DFT results

GGA-PBE predicts that the (110) tetragonal Mo5As4 surface [I4/m] (6.8 Å thick) has a mean distance to the nearest neighbour of 2.563 Å, a distance between the film's outermost nuclei of 4.829 Å and a shortest distance between two atoms of 2.526 Å. GGA-PBEsol predicts that the (100) orthorhombic MoTa surface [Cmmm] (9.6 Å thick) has a surface energy of 3.6 J/m². GGA-PBE predicts that the (11-20) trigonal Sn2CuAu surface [P-3m1] (6.5 Å thick) has a mean distance to the nearest neighbour of 2.688 Å, a distance between the film's outermost nuclei of 4.304 Å and a shortest distance between two atoms of 2.636 Å. GGA-PBEsol predicts that the (001) orthorhombic InSc2N3 surface [Immm] (9.6 Å thick) has a theoretical band gap of 0.7 eV.